Simulation summary

r2SCAN+rVV10 gives CaCu2SiSe4 in I-42m an average volume per atom of 22.6 Å^3/atom. DFT-PBEsol predicts that Na3Ba3P2Sb in P-62m (remark: doubtful) has an ε_s of 23.0. vdW-DF-cx gives Ru6Zn2Si3Ge in I4mm (remark: doubtful: it includes the strain energy of another functional's geometry) a ΔE_f of -0.38 eV/atom. PET-OMat-S (machine-learned potential) gives ZrPt8 in I4/mmm an average volume per atom of 16.0 Å^3/atom. DFT-PBEsol gives YNiAs in P-6m2 an ab-plane ρ × λ of 17.44 10⁻¹⁶ Ω m² and a ρλ figure of merit for c-axis transport of 13.41 10⁻¹⁶ Ω m². DFT-HSE06 gives Mg2Rh4GaSi in P4/mmm (remark: doubtful: it includes the strain energy of another functional's geometry) a ΔE_f of -0.98 eV/atom. DFT-PBEsol predicts that Cd2MnS3 in P63mc (fixed Cd2ZnS3 cell) (remark: without LO-TO splitting) has a maximum zone-center phonon frequency (no LO-TO splitting) of 335 cm^-1. DFT-PBEsol predicts that PtCuZn in I4mm has a lowest optical phonon frequency at Γ (imaginary shown as negative) of 146.5 cm^-1.